trigonal NiTeSe (P3m1, #156), neutral Se antisite on the Te site (SeTe), 27-atom cell
functional: DFT-PBEsol
average outward breathing displacement of the defect's nearest neighbours: -0.045 Å
maximum atomic displacement in the host lattice: 0.056 Å

rhombohedral Sn4As3 (R-3m, #166), neutral native Sn interstitial (Sn_i), 28-atom cell, Sn-rich
functional: r2SCAN+rVV10
remark: doubtful: it includes the strain energy of another functional's geometry
defect formation enthalpy ΔH_f: 2.11 eV

Bi2Sb2SeSTe4, neutral Te vacancy (VTe) (site 4 of 4) in a sheet, 20-atom cell, from the pure elements
functional: MACE-MPA-0 (machine-learned potential)
defect formation enthalpy ΔH_f: 1.02 eV

orthorhombic Sb2Te3 (diantimony tritelluride) (Pnma, #62), nanosheet, 1 layer
functional: PBE+D3(BJ)
cleavage energy E_cl: 0.46 J m-2

trigonal NiCu2Al3 (10-10) surface (P-3m1, #164), 10.7 Å film
functional: DFT-PBE
remark: doubtful: it includes the strain energy of another functional's geometry
surface energy σ: 1.30 J m-2

Sn2SSe (R-3m)
functional: DFT-PBEsol
formation enthalpy: -0.45 eV/atom

monoclinic RuNiSi2 (001) surface (P2_1, #4), 9.1 Å film
functional: PW91
remark: doubtful: it includes the strain energy of another functional's geometry
surface energy σ: 1.71 J m-2

LaY3Al4O12 (Im-3m)
functional: DFT-PBE
conduction-band effective mass: 0.50 m_e

NiPt, (110) surface slab, about 8 Å thick ({100} on the underlying cubic axes), with Au for the outermost Pt
functional: DFT-PBEsol
work function φ: 5.24 eV

trigonal ordered Ge0.75Si0.25 (11-20) surface (P3m1, #156), 11.9 Å film, hydrogen-capped
functional: DFT-HSE06
calculated band gap: 1.55 eV

layered hexagonal aluminium nitride (11-20) surface, 6.6 Å film
functional: HSE06@PBE
calculated band gap: 3.22 eV
experimental value: bulk AlN (P63mc): band gap = 6.1 eV

orthorhombic NbW3S8 (Pmm2, #25), neutral W vacancy (VW) (site 2 of 3), 24-atom cell
functional: GFN1-xTB (tight binding)
mean density of states in a window of roughly ±0.4 eV centred on E_F: 0.402 states/eV per atom